{"formula": "pristine TiN(100)", "case": "surface Ti atom (bonded to 5 N, and to N of the adsorbate; 0.1 Å above the adsorbate-free surface's top heavy atom) beside intact adsorbed pyridine, coverage = 0.86/nm2", "xc": "RPBE ΔSCF on r2SCAN+rVV10 geometries", "remark": "its lab check passed, but had no case like this; its calibration, in a metal, may not carry over", "Ti 2p3/2 binding energy (referenced to the Fermi level, calibrated to one measured line) [eV]": 455.07}
{"formula": "bare C54-TiSi2(001)", "case": "surface Ti atom (bonded to 7 Si, and to F and 2 C of the adsorbate; 0.2 Å above the adsorbate-free surface's top heavy atom) beside reacted hexafluorobutadiene (split into C4F3 (on Si and Ti) and 3 × F (on Ti)), coverage 0.64 per nm²", "xc": "PBEsol ΔSCF on r2SCAN+rVV10 geometries", "remark": "its lab check passed, but had no case like this; the thin slab distorts; the surface is metastable, as it has a lower form; its calibration, in a metal, may not carry over; other products may be lower", "Ti 2p3/2 binding energy (referenced to the Fermi level, calibrated to one measured line) [eV]": 454.47}